Calculated properties

| Compound | Symmetry | Case | Theory | Remark | Result | lab value |
|---|---|---|---|---|---|---|
| Cu3 Pd5 | Cmmm | neutral V_Pd center (site 2 of 3), 32-atom cell, Pd-rich | DFT-HSE06 | doubtful: it includes the strain energy of another functional's geometry | E_f 1.32 eV | - |
| Rb2AsOF5 | I4mm | - | PBEsol+D3(BJ) | - | calculated VBM–CBM gap 3.67 eV | - |
| As2 Ca1 Ni2 Y1 | P63/mmc | Cu_Ni center, 1 in 12 | DFT-PBEsol | - | ΔE_sub 0.23 eV | - |
| (110)-oriented Rh1 V2 W1 surface | P4/mmm | 6.4 Å film | r²SCAN+SOC | - | average DOS within approximately ±0.2 eV of the Fermi level 1.178 states/eV per atom | - |
| A15 Zr3Au | Pm-3n | - | DFT-r2SCAN | - | E_f -0.38 eV per atom | - |
| Ir3 Zn2 | R-3m | - | r²SCAN+SOC | - | average DOS within approximately ±0.4 eV of the Fermi level 0.605 states/eV per atom | - |
| Al6 Mn1 | Cmcm | W_Mn center, 1 in 4 | DFT-PBEsol | - | ΔE_sub 1.08 eV | - |
| La1 S1 Te2 | Cmcm | - | rVV10 | - | lowest q = 0 optical phonon frequency ν_opt (minus sign if imaginary) 31.14 1/cm | - |
| O2 Sc4 Sn3 Y2 | I4/mmm | - | optB88-vdW | - | average DOS within approximately ±0.4 eV of the Fermi level 0.548 states/eV per atom | - |
| Fe1 Ni3 | P4/mmm | - | DFT (LDA) | - | average DOS within approximately ±0.2 eV of the Fermi level 1.181 states/eV per atom; average Fermi velocity 2.765 10⁵ m/s; degree of spin polarisation around EF -71.62 %; largest single-site spin moment (m_max) 2.725 μB | Fe0.25Ni0.75 (Pm-3m): ordered moment 3.1 μB (single crystal, for Fe, 300 K, atomically ordered, neutron scattering) |
| (110)-oriented Cr1 Mo2 W1 surface | P4/mmm | 4.3 Å film | DFT-r2SCAN | - | electron work function 4.56 eV | - |
| body-centered cubic vanadium metal | - | Ag_V center, 1 in 54 | LDA+SOC | - | average DOS within approximately ±0.4 eV of the Fermi level 1.429 states/eV per atom | - |
| Al7 Ga1 Sb8 | Cm | neutral Ga_Sb center (site 3 of 8), 32-atom cell, from the pure elements | DFT-PBEsol | doubtful: it relaxed to a cell whose proportions differ from the given one's by over 8% | E_f 1.72 eV | - |
| tantalum(V) oxide | Cmmm | Y_Ta center, 1 in 8 | DFT-r2SCAN | doubtful | ΔE_sub 3.59 eV | - |
| Cu2 Mg3 P4 Zn2 | P-3m1 | As_P center (3-fold site), 1 in 12 | SOGGA | - | average DOS within approximately ±0.4 eV of the Fermi level 0.080 states/eV per atom | - |
| Cs2Zn7CdP2As4 | Fmm2 | - | DFT-HSE06 | - | calculated VBM–CBM gap 0.56 eV | - |
| (010)-oriented As2 Ga5 P1 Sb2 surface | Cm | 6.1 Å film | DFT-PBEsol | - | surface energy γ 0.67 J/m2 | - |
| (11-20)-oriented Au1 Lu1 Si1 surface | P-6m2 | 8.5 Å film | r²SCAN+SOC | - | electron work function 4.36 eV | - |
| BaVSn2F8 | P-1 | (110) surface, 10.4 Å film | SevenNet-l3i5 (machine-learned potential) | - | surface energy γ 0.15 J/m2 | - |
| (11-20)-oriented Ag1 Au1 surface | P-6m2 | 8.6 Å film | r²SCAN+rVV10 | doubtful: it includes the strain energy of another functional's geometry | surface energy γ 1.35 J/m2 | - |
| Ag1 Ga12 Y3 | P4/mmm | neutral V_Y center (site 1 of 2), 32-atom cell, from the pure elements | DFT-r2SCAN | - | E_f 3.21 eV | - |
| Mg1 Pd1 Sr1 Zn1 | R3m | K_Sr center, 1 in 13 | MS0 | - | average DOS within approximately ±0.4 eV of the Fermi level 0.472 states/eV per atom | - |
| Ca1 La5 S8 | I-4 | neutral V_S center (site 1 of 2), 28-atom cell | DFT-HSE06 | - | average DOS within approximately ±0.4 eV of the Fermi level 0.388 states/eV per atom | - |
| Al3 As2 In1 P2 | R3m | Te_P center (next to 1 Al and 3 In), 1 in 8 | DFT (LDA) | - | calculated largest spacing between adjacent energy levels near the Fermi level 0.979 eV; calculated energy gap between occupied and unoccupied states 0.000 eV | - |
| Au1 Fe1 Pd3 | C2/c | - | DFT-r2SCAN | - | unit-cell parameter a 4.780 angstrom; lattice constant b 13.84 angstrom; unit-cell parameter c 4.782 angstrom | - |
| W2S3Se | P21/m | sheet, 1 layer | vdW-DF-cx | doubtful | ionisation energy 5.84 eV | - |
| Cd1 Pb2 S3 | Immm | - | HSEsol | - | calculated VBM–CBM gap 1.07 eV | - |
| Ag1 Al6 Cu2 Ni1 | P3m1 | Au_Ni center, 1 in 4 | DFT-r2SCAN | - | unit-cell parameter a 4.171 angstrom; unit-cell parameter c 10.13 angstrom; average distance from the dopant site to its 11 nearest neighbors 2.724 angstrom; change in average atomic volume 1.947 % | - |
| Bi1 Sc2 Te1 | C2/m | - | DFT (LDA) | - | average DOS within approximately ±0.4 eV of the Fermi level 0.608 states/eV per atom | - |
| CdZnGeO4 | Cm | neutral O vacancy (site 2 of 8), 28-atom cell, from the pure elements | DFT-HSE06 | doubtful: it includes the strain energy of another functional's geometry | E_f 3.17 eV | - |
| As1 C1 N1 Ti3 | P-3m1 | P_N center, 1 in 8 | DFT-HSE06 | doubtful: it includes the strain energy of another functional's geometry | ΔE_sub 2.60 eV | - |
| Al1 Mn2 Pd9 | P4/mmm | neutral V_Pd center (site 3 of 4), 48-atom cell, from the pure elements | DFT-PBEsol | - | E_f 1.84 eV | - |